| crystal | space group | case | method | ionization potential [eV] |
|---|---|---|---|---|
| K2NaTlO3(010) surface | No. 14 | outermost layer K, subsurface K and NaTlO, from the bulk band edges | r²SCAN | 4.11 |
| Ca3TeO6(001) surface | No. 14 | outermost layer O, subsurface Ca, from the bulk band edges | HSE06 | 6.18 |
| Y3CoAlS7(11-20) surface | No. 173 | outermost layer Y, subsurface YS, from the bulk band edges | r²SCAN | 4.40 |
| Ba2Lu2O5(110) surface | No. 46 | outermost layer half a layer of Lu, subsurface BaO, from the bulk band edges | r²SCAN | 2.96 |
| LaMgB3O7(110) surface | No. 67 | outermost layer half a layer of BO, subsurface O, from the bulk band edges | r²SCAN | 8.08 |
| BaNi2S4(100) surface | No. 11 | outermost layer Ba, subsurface 2 S, from the bulk band edges | HSE06 | 4.63 |
| Rb2PuO2Cl4 | C2/m | (100) surface, ending in Rb over O, from the bulk band edges | r2SCAN+rVV10 | 6.35 |
| Ba2BiScO6(100) surface | No. 225 | outermost layer Ba2O2, subsurface BiScO4, from the bulk band edges | r²SCAN | 4.17 |
| FeS6F2(012) surface | No. 2 | outermost layer S, subsurface F, from the bulk band edges | r2SCAN+rVV10 | 5.18 |
| Bi2GeTe4 | R-3m | (0001) surface, ending in Te over Bi, from the bulk band edges | HSE06 | 5.18 |
| CdZnSn2As4(101) surface | No. 82 | outermost layer half a layer of As, subsurface Cd, from the bulk band edges | HSE06 | 4.79 |
| CuAu-ordered In0.5Ga0.5P(001) surface | - | outermost layer half a layer of Ga, subsurface P, from the bulk band edges | HSE06 | 5.33 |